DFT results

V2WMoSi8 in P2/m, Bi substituting for Si (next to 1 Mo, 5 Si, 2 V and 2 W), 1 in 16 / AM05 / mean density of states in a window of roughly ±0.4 eV centred on EF: 0.307 states/eV per atom
SrPb2Te3 in P-3m1, (11-20) surface, 6.9 Å film / PBEsol / calculated Eg (direct): 0.654 eV
tetragonal AlRh5Ti4 in #123, (101) surface, 11.5 Å thick / HSE06 / calculated Eg: 0.00 eV
Sc2AlSi2 in P4/mbm, Ge substituting for Al, 1 in 6 / LDA+SOC / substitution energy E_sub: 0.74 eV
tetragonal CGeSi in #109, (110) surface, 4.7 Å thick / r2SCAN+SOC (remark: doubtful: it includes the strain energy of another functional's geometry) / γ_surf: 1.12 J m-2
monoclinic F6InRh in #12, nanosheet, 1 layer thick / r2SCAN-L / ionization potential (IP): 7.23 eV
orthorhombic Cd4HgS3Se2 in #44, (100) surface, 8.4 Å thick / HSEsol / calculated Eg (direct): 2.136 eV
orthorhombic C2NiPu in #38, S_C, dopant: S, 25% / PBEsol+SOC (remark: doubtful: the average over energy may be far from the value at the Fermi level itself, and can even change the other way) / mean density of states in a window of roughly ±0.4 eV centred on EF: 1.308 states/eV per atom
orthorhombic HfN8Ti7 in #65, neutral V_Ti (site 3 of 4), 32-atom simulation cell / r2SCAN / mean density of states in a window of roughly ±0.4 eV centred on EF: 0.360 states/eV per atom
Sc2RuAl3 in P63/mmc / mBEEF (remark: doubtful: it includes the strain energy of another functional's geometry) / formation enthalpy: -0.70 eV/atom
Rb2NaIrBr6 in C2/m / HSE06 / calculated Eg: 3.19 eV
BaO6Cl2 in Fdd2, F substituting for O (site 2 of 3), 1 in 24 / r2SCAN+D3(BJ) / total spin moment ms of the cell: 1 Bohr magnetons / maximum local spin moment: 0.235 Bohr magnetons